At the PBEsol ΔSCF on r²SCAN+rVV10 geometries level, a surface Zn atom (bonded to 3 O; 1.5 Å below the adsorbate-free surface's top heavy atom) beside reacted AlMe3 (split into C2H6Al (on O) and CH3 (on Zn)) on hydroxylated wurtzite ZnO(0001), with 5.6 bridging OH per nm² (coverage 0.92 per nm²) (remark: its lab check passed, but had no case like this; the slab has an unscreened polarization field; the slab's own field lowers the top's lines by roughly 0.2 eV against the substrate's; its calibration, in a metal, may not carry over; other products may be lower) shows a binding energy Eb of the zinc 2p3/2 level with respect to the vacuum level of the surface without adsorbates (calibrated to one measured line) of 1024.66 eV.